Simulation summary

Mo₃Te₂S₄ (Cmcm, #63) was studied in r2SCAN+rVV10, where its magnetization M equals 0.00 μB per atom. Within r2SCAN+rVV10, KMgGeP₂ (C2/m, #12) is found to have a magnetization M of 0.00 μB per atom. PtGaGe (Pnma) was studied in DFT-PBEsol, where its magnetization M equals 0.00 μB per atom. the sodium zinc titanium selenide Na₂ZnTiSe₄ (I4̄, #82) was studied in r2SCAN+rVV10, where its magnetization M equals 0.00 μB per atom. the rubidium potassium selenide RbKSe (P4/nmm, #129) was studied in r2SCAN+rVV10, where its magnetization M equals 0.00 μB per atom. Within DFT (r2SCAN), the Lu-Pt-Zn compound Lu₂PtZn (Fm3̄m, #225) is found to have a magnetization M of 0.00 μB per atom. the Zr-Ni-Pt compound ZrNiPt₂ (I4/mmm, #139) was studied in DFT (r2SCAN), where its magnetization M equals 0.00 μB per atom. Within r2SCAN+rVV10, the potassium zirconium fluoride K₂ZrF₆ (P6̄2m, #189) is found to have a magnetization M of 0.00 μB per atom. Within r2SCAN+rVV10, PrB2C2 (P4/mbm) (remark: 4f moments left out) is found to have a magnetization M of 0.00 μB per atom. Within PBE0, ScTaO₃F₂ (Pba2, #32) is found to have a magnetization M of 0.00 μB per atom. Within r2SCAN+D4, Cd₂SCl₂ (P3m1, #156) is found to have a magnetization M of 0.00 μB per atom. Within rev-vdW-DF2, the indium niobium molybdenum sulfide In₃Nb₂MoS₆ (P6̄2m, #189) is found to have a magnetization M of 0.00 μB per atom.